Computed values

The (110) surface of Fe3PtPd2 [P4/mmm] (5.8 Å film) was studied in DFT (PBEsol), where its density of electronic states g(E) within roughly 0.2 eV on either side of the Fermi level equals 0.927 states/eV per atom, its spin polarization ratio near the Fermi energy equals -74.80 % and its maximum spin magnetic moment on a single atom equals 3.315 μB.
Within BLYP, the (111) surface of Cu3Au-type Pt3V (8.9 Å film) is found to have a density of electronic states g(E) within roughly 0.2 eV on either side of the Fermi level of 1.183 states/eV per atom, a spin polarization ratio near the Fermi energy of 59.73 % and a maximum spin magnetic moment on a single atom of 1.430 μB.
PtCoGeSi [P4mm] was studied in vdW-DF-C09 (remark: doubtful), where its density of electronic states g(E) within roughly 0.2 eV on either side of the Fermi level equals 0.552 states/eV per atom.
The (001) surface of Bi2In2Ni3 [C2/m] (15.4 Å film) was studied in DFT (LDA), where its density of electronic states g(E) within roughly 0.2 eV on either side of the Fermi level equals 0.503 states/eV per atom.
The (110) surface of bcc Au (11.5 Å film) was studied in PW91, where its density of electronic states g(E) within roughly 0.2 eV on either side of the Fermi level equals 0.306 states/eV per atom.
The (001) surface of MoPt2-type Ni2V (11.3 Å film) was studied in DFT (r2SCAN), where its density of electronic states g(E) within roughly 0.2 eV on either side of the Fermi level equals 1.169 states/eV per atom.
A (111) film of Fe (about 10 Å thick, with Ru for the outermost Fe) was studied in DFT (PBE), where its density of electronic states g(E) within roughly 0.2 eV on either side of the Fermi level equals 1.105 states/eV per atom, its spin polarization ratio near the Fermi energy equals 16.65 % and its maximum spin magnetic moment on a single atom equals 1.770 μB.
The (10-10) surface of CHfN2Nb2 [P-3m1] (8.2 Å film) was studied in DFT (PBEsol), where its density of electronic states g(E) within roughly 0.2 eV on either side of the Fermi level equals 0.399 states/eV per atom.
Within DFT (r2SCAN), a (111) film of Sn (about 8 Å thick, with Ge for the outermost Sn) is found to have a density of electronic states g(E) within roughly 0.2 eV on either side of the Fermi level of 0.338 states/eV per atom.
Within DFT (r2SCAN), a (110) film of EuO (about 9 Å thick, with Gd for the outermost Eu) (remark: doubtful) is found to have a density of electronic states g(E) within roughly 0.2 eV on either side of the Fermi level of 0.707 states/eV per atom, a spin polarization ratio near the Fermi energy of -30.33 % and a maximum spin magnetic moment on a single atom of 7.057 μB.
Within r2SCAN+rVV10, the (111) surface of HgPt3 [Pm-3m] (4.6 Å film) (remark: doubtful) is found to have a density of electronic states g(E) within roughly 0.2 eV on either side of the Fermi level of 1.249 states/eV per atom.
The (11-20) surface of AsBa2CSc [P-6m2] (6.3 Å film) was studied in DFT (PBE), where its density of electronic states g(E) within roughly 0.2 eV on either side of the Fermi level equals 0.709 states/eV per atom.
Within PBE+U, LiNiOS [R3m] is found to have a density of electronic states g(E) within roughly 0.2 eV on either side of the Fermi level of 0.602 states/eV per atom and an average Fermi velocity of 2.661 10⁵ m/s.
The (010) surface of Al2CoNi2Ti [Amm2] (8.3 Å film) was studied in DFT (PBEsol), where its density of electronic states g(E) within roughly 0.2 eV on either side of the Fermi level equals 0.582 states/eV per atom.
α-Cr was studied in DFT (PBEsol), where its density of electronic states g(E) within roughly 0.2 eV on either side of the Fermi level equals 0.680 states/eV per atom and its average Fermi velocity equals 5.373 10⁵ m/s.
The (11-20) surface of CNNbZr [R3m] (4.8 Å film) was studied in DFT (PBEsol) (remark: doubtful), where its density of electronic states g(E) within roughly 0.2 eV on either side of the Fermi level equals 0.443 states/eV per atom.